Simulation summary

Q: What does RPBE give for H diffusion along the Σ7 (0001) twist grain boundary in hcp Ru (remark: the same calculation in r2SCAN missed its lab check)?
A: The activation energy Q for diffusion parallel to [3-1-20], incl. any defect formation is 0.56 eV, the activation energy Q for diffusion parallel to [-15-40], incl. any defect formation is 0.56 eV, the minimum activation energy over directions, referenced to bulk diffusion is 0.07 eV and the segregation-corrected activation energy difference, Qgb + E_seg − Q_bulk (easiest direction) is -0.12 eV.

Q: What does PBEsol give for La diffusing along the Σ11 (113)[1-10] STGB of fcc Rh (remark: the same calculation in r2SCAN missed its lab check)?
A: The activation energy Q for diffusion parallel to [1-10], incl. any defect formation is 3.18 eV, the activation energy Q for diffusion parallel to [33-2], incl. any defect formation is 3.68 eV, the minimum activation energy over directions, referenced to bulk diffusion is 0.12 eV and the segregation-corrected activation energy difference, Qgb + E_seg − Q_bulk (easiest direction) is -1.44 eV.